formula  symmetry  functional  result
CaCdGe  P-62m  r²SCAN  calcium electric field gradient (Vzz) 1.57 ×10²¹ V/m²; asymmetry parameter of the electric field gradient at Ca 0.60; modulus of the calcium nuclear quadrupole coupling e²Qq/h 1.55 MHz; highest nuclear quadrupole resonance frequency of calcium 0.319 MHz; cadmium electric field gradient (Vzz) -4.62 ×10²¹ V/m²; asymmetry parameter of the electric field gradient at Cd 0.49
LiZnPO₄·H₂O  Pna2₁, No. 33  r²SCAN  lithium electric field gradient (Vzz) -0.063 ×10²¹ V/m²; asymmetry parameter of the electric field gradient at Li 0.35; modulus of the lithium nuclear quadrupole coupling e²Qq/h 0.061 MHz; highest nuclear quadrupole resonance frequency of lithium 0.031 MHz; zinc electric field gradient (Vzz) -2.38 ×10²¹ V/m²; asymmetry parameter of the electric field gradient at Zn 0.37
C17H14CuN3S  P-1  r²SCAN+rVV10  copper electric field gradient (Vzz) -5.88 ×10²¹ V/m²; asymmetry parameter of the electric field gradient at Cu 0.33; modulus of the copper nuclear quadrupole coupling e²Qq/h 31.3 MHz; highest nuclear quadrupole resonance frequency of copper 15.9 MHz; sulfur electric field gradient (Vzz) 21.2 ×10²¹ V/m²; asymmetry parameter of the electric field gradient at S 0.12
Pt₉SnZr₂  P4/mmm, No. 123  r²SCAN  zirconium electric field gradient (Vzz) 0.02 ×10²¹ V/m²; tin electric field gradient (Vzz) 1.89 ×10²¹ V/m²; asymmetry parameter of the electric field gradient at Sn 0.00
NdSeTe₂  Cmcm, No. 63  r²SCAN+rVV10  selenium electric field gradient (Vzz) -7.40 ×10²¹ V/m²; asymmetry parameter of the electric field gradient at Se 0.16
AcCaO₆Pu  P3̄1c, No. 163  r²SCAN+U  calcium electric field gradient (Vzz) 2.66 ×10²¹ V/m²; asymmetry parameter of the electric field gradient at Ca 0.00; modulus of the calcium nuclear quadrupole coupling e²Qq/h 2.63 MHz; highest nuclear quadrupole resonance frequency of calcium 0.563 MHz; actinium electric field gradient (Vzz) 3.43 ×10²¹ V/m²; asymmetry parameter of the electric field gradient at Ac 0.00
MoO₁₄Sr₆Ti₃  Pmm2, No. 25  r²SCAN+U  molybdenum electric field gradient (Vzz) -6.56 ×10²¹ V/m²; asymmetry parameter of the electric field gradient at Mo 0.40; modulus of the molybdenum nuclear quadrupole coupling e²Qq/h 3.49 MHz; highest nuclear quadrupole resonance frequency of molybdenum 1.02 MHz
Bi₂Ti₆Zn  P6̄2m, No. 189  r²SCAN  zinc electric field gradient (Vzz) -3.17 ×10²¹ V/m²; asymmetry parameter of the electric field gradient at Zn 0.02; modulus of the zinc nuclear quadrupole coupling e²Qq/h 9.34 MHz; highest nuclear quadrupole resonance frequency of zinc 2.80 MHz; bismuth electric field gradient (Vzz) 15.8 ×10²¹ V/m²; asymmetry parameter of the electric field gradient at Bi 0.01
Al₂CrCu  P4/mmm, No. 123  r²SCAN  chromium electric field gradient (Vzz) 4.83 ×10²¹ V/m²; asymmetry parameter of the electric field gradient at Cr 0.00; modulus of the chromium nuclear quadrupole coupling e²Qq/h 17.5 MHz; highest nuclear quadrupole resonance frequency of chromium 8.76 MHz; copper electric field gradient (Vzz) 0.48 ×10²¹ V/m²; asymmetry parameter of the electric field gradient at Cu 0.00
Ba₂PSb₂Sn₂  C2/m, No. 12  r²SCAN+rVV10  antimony electric field gradient (Vzz) -22.5 ×10²¹ V/m²; asymmetry parameter of the electric field gradient at Sb 0.27; modulus of the antimony nuclear quadrupole coupling e²Qq/h 296 MHz; highest nuclear quadrupole resonance frequency of antimony 87.5 MHz; phosphorus electric field gradient (Vzz) 11.1 ×10²¹ V/m²; asymmetry parameter of the electric field gradient at P 0.24
Ag3RuF8  C222  r²SCAN  ruthenium electric field gradient (Vzz) 9.57 ×10²¹ V/m²; asymmetry parameter of the electric field gradient at Ru 0.25; modulus of the ruthenium nuclear quadrupole coupling e²Qq/h 106 MHz; highest nuclear quadrupole resonance frequency of ruthenium 31.5 MHz
α-Li₄O₈P₂Zn  -  r²SCAN  zinc electric field gradient (Vzz) -1.18 ×10²¹ V/m²; asymmetry parameter of the electric field gradient at Zn 0.57; modulus of the zinc nuclear quadrupole coupling e²Qq/h 3.47 MHz; highest nuclear quadrupole resonance frequency of zinc 0.986 MHz
ordered Mg₀.₅Cd₀.₂₅Zn₀.₂₅O  I4̄2m, No. 121  r²SCAN  zinc electric field gradient (Vzz) -2.73 ×10²¹ V/m²; asymmetry parameter of the electric field gradient at Zn 0.00; modulus of the zinc nuclear quadrupole coupling e²Qq/h 8.04 MHz; highest nuclear quadrupole resonance frequency of zinc 2.41 MHz; oxygen electric field gradient (Vzz) -3.01 ×10²¹ V/m²; asymmetry parameter of the electric field gradient at O 0.64
Ac₂S₅Sn  Pbam, No. 55  r²SCAN  actinium electric field gradient (Vzz) 12.7 ×10²¹ V/m²; asymmetry parameter of the electric field gradient at Ac 0.00; tin electric field gradient (Vzz) 4.99 ×10²¹ V/m²; asymmetry parameter of the electric field gradient at Sn 0.80
Ni₂RhSc  P4/mmm, No. 123  r²SCAN  scandium electric field gradient (Vzz) 0.73 ×10²¹ V/m²; asymmetry parameter of the electric field gradient at Sc 0.00; modulus of the scandium nuclear quadrupole coupling e²Qq/h 3.86 MHz; highest nuclear quadrupole resonance frequency of scandium 0.827 MHz; nickel electric field gradient (Vzz) 1.80 ×10²¹ V/m²; asymmetry parameter of the electric field gradient at Ni 0.10
ordered CsCd₀.₅Zn₀.₅P  Ibam, No. 72  r²SCAN+rVV10  cesium electric field gradient (Vzz) 1.20 ×10²¹ V/m²; asymmetry parameter of the electric field gradient at Cs 0.26; modulus of the cesium nuclear quadrupole coupling e²Qq/h 0.099 MHz; highest nuclear quadrupole resonance frequency of cesium 0.021 MHz; cadmium electric field gradient (Vzz) 2.61 ×10²¹ V/m²; asymmetry parameter of the electric field gradient at Cd 0.61